Simulation summary

1H-CaAlSi; r2SCAN meta-GGA; resistivity at 300 K of a square wire 8 nm wide in r2SCAN 51.5 μΩ cm
MgPt5As [P4/mmm]; r2SCAN meta-GGA; resistivity at 300 K of a square wire 8 nm wide in r2SCAN 33.6 μΩ cm
ScIrH3 [Cmcm]; r2SCAN meta-GGA; resistivity at 300 K of a square wire 8 nm wide in r2SCAN 6.9 μΩ cm
LiSrGa3 [R-3m]; r2SCAN meta-GGA; resistivity at 300 K of a square wire 8 nm wide in r2SCAN 52.7 μΩ cm